Within optPBE-vdW, CaCuAuSn2 [P2/c] ((2,2) superlattice) (remark: doubtful: it includes the strain energy of another functional's geometry) is found to have a formation energy per atom of -0.4 eV/atom.

Within MACE-MPA-0 (machine-learned potential), Rh3Ir [P63/mmc] is found to have a formation energy per atom of 0.0 eV/atom.

Within HSE06, LaAgO2 [P2/c] is found to have a formation energy per atom of -2.3 eV/atom.

CrFe2Co [I-4m2] was studied in PBEsol, where its formation energy per atom equals 0.0 eV/atom.

Within PBEsol, Ti2Co3Ir3 [R-3m] (2 + 2 superlattice) is found to have a formation energy per atom of -0.5 eV/atom.

Within PBEsol, Hf2CuPd [P21/m] ((2,2) superlattice) is found to have a formation energy per atom of -0.4 eV/atom.

Y2ScGaC [P4/mmm] was studied in r²SCAN, where its formation energy per atom equals -0.7 eV/atom.

As measured, InCl (cubic, P213) has a formation enthalpy of -186.2 kJ/mol (298 K). indium(I) chloride [Fm-3m] was studied in HSE06, where its formation energy per atom equals -0.8 eV/atom.

Within r²SCAN, ordered Pb2CdSe1.5S1.5 [Pmmn] ((2,2) superlattice) is found to have a formation energy per atom of -0.7 eV/atom.

Within r²SCAN, Sr2FeCuO4 [C2/m] ((2,2) superlattice) (remark: not the ground state) is found to have a formation energy per atom of -2.1 eV/atom.

ordered Sr0.5Ca0.5AgAs0.5P0.5 [P3m1] ((1,1) superlattice) was studied in HSE06, where its formation energy per atom equals -0.8 eV/atom.

ordered Zr0.5Ti0.5Pd2 [Cmmm] was studied in PBEsol, where its formation energy per atom equals -0.7 eV/atom.